Calculated properties

Crystal & Space group & Method & Mean Bader charge (La) [e] & Mean Bader charge (Sb) [e] & Mean Bader charge (As) [e] & Mean Bader charge (Se) [e] \\
\hline
La$_4$Sb$_2$AsSe & P2/m & r2SCAN+rVV10 & 1.61 & -1.63 & -1.75 & -1.42 \\